Computed values

formula	symmetry	theory	result
CaAgSbTe₃	P2₁/m, No. 11	r2SCAN+rVV10	calculated minimum vertical gap between the valence and conduction bands 1.03 eV; calculated SOC-corrected band gap 0.69 eV
C₂₂H₂₈MnN₄O₆	P1̄, No. 2	r2SCAN+rVV10	mean Bader atomic volume of nitrogen 13.1 Å3; mean Bader atomic volume of hydrogen 5.6 Å3; mean Bader atomic volume of manganese 10.2 Å3; mean Bader atomic volume of carbon 9.1 Å3; mean Bader atomic volume of oxygen 16.7 Å3
K₂Cr(CO₃)(PO₄)	P2₁/m, No. 11	r2SCAN+U	calculated minimum vertical gap between the valence and conduction bands 3.17 eV
Cs2ReCl5F	I4mm	r2SCAN+rVV10	absolute local spin moment on Re including SOC 1.31 μB
copper magnesium nickel oxide (CuMg₁₄NiO₁₆)	Pmmm, No. 47	r2SCAN+U	Cu–O nearest-neighbor distance 2.03 angstrom; Ni–O nearest-neighbor distance 2.04 angstrom; Mg–O nearest-neighbor distance 2.06 angstrom
AgSeO₄	Pnma, No. 62	r2SCAN	CBM effective mass 3.90 m_0
strontium manganese copper arsenide (Sr₃Mn₂Cu₂As₄)	P3̄m1, No. 164	r2SCAN	C11 130 GPa; C12 35.8 GPa; C13 28.9 GPa; C33 103 GPa; C44 40.3 GPa; C14 3.9 GPa
potassium actinium zirconium sulfide (K₃Ac₃ZrS₈)	R3̄m, No. 166	r2SCAN+rVV10	CBM effective mass 0.80 m_0
AgPaI6	C2/m	r2SCAN+rVV10	formation energy per atom -0.85 eV atom⁻¹
MnAu3Zn	P21/m	r2SCAN	absolute local spin moment on Mn including SOC 4.17 μB
HfTi3Mn2	P4/mmm	r2SCAN	magnetisation μ0M 0.30 T; spin polarization ratio at the Fermi level -37 %
CuSnTeO₆	C2/c, No. 15	r2SCAN+U	per-atom electron population of the occupied Cu(3d) states 9.2; Cu 3d-band center vs. VBM (occupied states) -3.43 eV; per-atom electron population of the occupied Sn(5s) states 0.6; Sn 5s-band center vs. VBM (occupied states) -6.58 eV; per-atom electron population of the occupied Sn(5p) states 0.9; Sn 5p-band center vs. VBM (occupied states) -4.11 eV
CeNpBr6	C2/m	r2SCAN+rVV10	Np–Br nearest-neighbor distance 2.88 angstrom; Ce–Br nearest-neighbor distance 2.90 angstrom
lithium yttrium sulfide (LiY₄S₅)	I4/m, No. 87	r2SCAN	mean Bader atomic volume of lithium 3.8 Å3; mean Bader atomic volume of yttrium 15.1 Å3; mean Bader atomic volume of sulfur 28.6 Å3
intermetallic Sc₂MoRh₉	P4/mmm, No. 123	r2SCAN	mean net atomic charge of Sc from Bader analysis 1.60 e; mean net atomic charge of Mo from Bader analysis 1.07 e; mean net atomic charge of Rh from Bader analysis -0.47 e
intermetallic Ni₅Ga	Cmmm, No. 65	r2SCAN	interband part of Im ε(ω) at a photon energy of 3 eV 10; interband part of Im ε(ω) at a photon energy of 5 eV 7.1